DFT results

Crystal, System, Theory, Remark, Energy relative to the same capacitor with the film in the polar phase [meV per formula unit]
short-circuited capacitor of (001)-oriented monoclinic HfO2 (space group P21/c) with (0001)-oriented ruthenium electrodes, "8 cation planes thick, clamped to the polar phase's lattice, twofold axis a along the polar phase's long axis, hcp Ru strained to fit the film, abrupt single-domain model", PBEsol with a finer k-mesh on r2SCAN+rVV10 geometries, not checked against measurements; the electrode is strained by up to 6.4%, -38